Computed values

the reaction Ni(PF3)4* → Ni(PF3)3* + PF3* on Al/Ni-terminated NiAl(110) precovered with 21.9 Ni per nm² (1.64 nm² cell) was studied in RPBE//rev-vdW-DF2 (remark: the program warned about an electronic state; only an estimate, as no saddle converged; further bonds break past the saddle), where its energy of the transition state relative to the gas-phase reactant equals 1.73 eV and its energy of the transition state less that on the clean surface, both relative to the gas equals 0.07 eV.

A Ga atom (with a share of the trapped electrons; neighbours O at 1.87, 1.87 and 1.91 Å; nearest metal Ga at 2.41 Å; 1.45 Å from the defect) at an O vacancy (charge 0; the missing O was bonded to 2 Ga and 1 Zn; nearest metals Ga at 1.4 Å, Ga at 1.6 Å, Zn at 2.3 Å, Ga at 2.8 Å and Ga at 3.2 Å) in amorphous ternary oxide containing gallium and zinc in a mole ratio of 5 to 1 was studied in r2SCAN ΔSCF (remark: not checked against measurements; a learned potential made the glass), where its core-level Ga 2p binding-energy shift (relative to its element's mean in the defect-free film) equals -0.34 eV.

Within HSE06+rVV10 on r2SCAN+rVV10 geometries, GaSe monolayer, free-standing, with one top-side Se point vacancy and one Cd atom (remark: the same calculation in r2SCAN+rVV10 missed its lab check) is found to have an energy relative to the free atom (at the transition state for passing through) of 1.29 eV and an energy relative to an adatom on the pristine sheet (at the transition state for passing through) of 1.47 eV.

Si–Ge bond cleavage in Si(GeH3)3-GeH3 (a cluster model of SiGe) by NH2O⁻ in aqueous solution (extra explicit waters: 3, etchant: 1 M, mechanism: associative) was studied in ωB97M-V/C-PCM//B3LYP-D4 (remark: this method missed its lab check; ωB97M-V's barriers for Ge and SiGe are far above those from measured etch rates), where its Gibbs energy barrier at 25 °C (largest rise from the reactants or any minimum reached first) equals 60.6 kJ/mol and its log10 of the Eyring rate per bond in s⁻¹ (25 °C, 1 mol/L of etchant) equals 2.2.

Within DFT-r2SCAN, H-substituted α-Ga2O3 (R-3c, 1.04% H on the O site, 6.5×10²⁰ cm⁻³) (periodic charge-neutral doping, pristine r2SCAN lattice constants, SOC not included) (remark: not checked against measurements) is found to have a Fermi level above the conduction band edge (undoped host with as many electrons in jellium) of 0.885 eV.

An O atom (bonded to 3 In and 1 Ga at 1.86 to 2.50 Å) in amorphous ternary oxide containing indium and gallium in a mole ratio of 2 to 1 (non-defective cell, melt-quench realization 4) was studied in LAK on r2SCAN geometries (remark: such values missed their lab check; a learned potential made the glass), where its quadrupole coupling C_Q of ¹⁷O equals -3.09 MHz.

Within DFT-HSE06, an aluminum atom occupying a boron lattice site paired with a boron antisite on the nitrogen site in hexagonal boron nitride (at the measured lattice, charge +3, spin 1/2, about Cs symmetry, nucleus: N with 3 B at 1.52 Å and 1 Al at 1.98 Å, 4.0 Å from the atom with the most spin) is found to have an isotropic ¹⁴N hyperfine coupling a of 10.1 MHz, an axial ¹⁴N hyperfine coupling b (A∥ = a + 2b) of 1.08 MHz, a quadrupole coupling eQVzz/h of ¹⁴N of 0.52 MHz, a field-gradient asymmetry η of 0.26, a net spin on the atom (in its Voronoi cell) of 0.020 electrons and a net s spin on the atom (in its PAW sphere) of 0.003 electrons.

initially adsorbate-free monoclinic WO3(001) after uptake of 1.8 HBr per nm² (1.08 nm² slab cell) was studied in r2SCAN+rVV10, where its number of broken back bonds in the cell equals 0.

An O atom (bonded to 2 In and 1 Zn; to 2 In and 2 Zn without the defect; 3.09 Å from the defect) at an O vacancy (charge +2; the missing O was bonded to 2 In and 2 Zn; nearest metals In at 2.3 Å, In at 2.5 Å, Zn at 2.5 Å, Zn at 2.7 Å and Zn at 2.8 Å) in a-InGaZnO (In:Ga:Zn = 5:1:3) was studied in DFT-r2SCAN (remark: not checked against measurements; a learned potential made the glass; includes a lasting rearrangement of the glass; without the cell's charged background, about 0.2 eV higher per unit of positive charge; with the core hole its sign may differ), where its initial-state O 1s binding-energy shift (relative to its element's mean in the defect-free film) equals -0.52 eV and its initial-state O 1s binding-energy shift (relative to the same atom without the defect) equals -0.42 eV.

A magnesium atom occupying an aluminum lattice site paired with a copper interstitial defect in alpha-aluminum oxide (charge +1, spin 1/2, about C1 symmetry, nucleus: Cu with 6 O at 1.94 to 2.09 Å, 1 Mg at 2.20 Å and 1 Al at 2.26 Å, part of the defect and with the most spin) was studied in DFT-HSE06 (remark: not checked against measurements), where its quadrupole coupling eQVzz/h of ⁶³Cu equals 125 MHz and its field-gradient asymmetry η equals 0.26.

Within r2SCAN+rVV10, hexagonal tungsten disulphide (WS2) (space group P6_3/mmc) (2H, (0001)[1-100] shear, all other stress components relaxed) is found to have a strain normal to the plane (at 1.4% shear strain) of 0.0 %, a strain normal to the plane (at 2.4% shear strain) of 0.1 %, a strain normal to the plane (at 3% shear strain) of 0.2 %, a strain normal to the plane (at 3.5% shear strain) of 0.3 %, a strain normal to the plane (at 4.4% shear strain) of 0.4 % and a strain normal to the plane (at 5.2% shear strain) of 0.6 %.

Within DD-PBE0 on HSE06 geometries, a manganese atom occupying a gallium lattice site paired with the gallium vacancy in gallium(III) nitride (GaN) (charge +2, spin 5/2, about Cs symmetry, nucleus: Ga with 4 N at 1.93 to 1.95 Å, 6.11 Å from the atom with the most spin, mean of 2 alike) (remark: a state with opposed spins is lower; the ground state is unsure; the isotropic part lacks core polarization) is found to have an isotropic ⁶⁹Ga hyperfine coupling a of -19.6 MHz and an axial ⁶⁹Ga hyperfine coupling b (A∥ = a + 2b) of -0.25 MHz.

Within DFT-PBEsol, the band of the symmetric N-H stretch of hydrogen-bonded NH2 bonded to Hf and Si (one mode per cell) at the reacting site before the step N-HfCl3* + N2H4 → N-HfCl2(NHNH2)* + HCl (earlier: HfCl4 binds at N-H and loses Cl as HCl) on β-Si3N4(0001) with NH2 and NH coverages of 6.0 and 6.0 nm⁻² (1.5 nm² per periodic cell) (remark: such values missed their lab check in r2SCAN+rVV10) is found to have a harmonic wavenumber of 3244 cm-1.

Within DFT-r2SCAN, a Zn atom (bonded to 4 O; 2.51 Å from the defect) at an O vacancy with one H 4.2 Å away (charge -1; as H on metal; the missing O was bonded to 4 Zn; the metals nearest to the vacant site are Zn at 1.5 Å, Zn at 1.7 Å, In at 2.1 Å, Zn at 2.7 Å and Zn at 3.3 Å) in amorphous In-Ga-Zn oxide (In:Ga:Zn = 1:1:4) (remark: such values missed their lab check; a learned potential made the glass; it may ionize in a larger cell; metals trap two of the electrons, and in HSE06 such forms are almost never as stable as charge +1) is found to have a quadrupole coupling C_Q of ⁶⁷Zn of 21.8 MHz and a field-gradient asymmetry η of 0.84.

Within DFT-r2SCAN, a tin atom occupying a hafnium lattice site paired with a tantalum atom occupying a hafnium lattice site in monoclinic hafnia (N↑ − N↓ equivalent to 0 μB at q = +1 and 1 μB at q = 0, higher-lying local minimum at q = 0) (remark: one charge is never the lowest (negative U); such energies were too low in their lab check) is found to have a vertical emission energy if radiative (electron capture at charge +1) of 0.11 eV and a vertical photoionization energy (electron release from charge 0) of 1.96 eV.

Within PBEsol on rescaled r2SCAN geometries, the Mo_Cu–Ti_Cu defect pair in cubic copper (Cu) (space group Fm-3m) (separated by 2.49 Å, their lattice sites by 2.53 Å, 4 host atoms adjacent to both, 108-site supercell) (remark: the same calculation in r2SCAN missed its lab check on indium's pairs in Cu and Ag; the interaction reaches far, so further shells and periodic images may matter) is found to have a binding energy (positive if they attract) of 0.442 eV.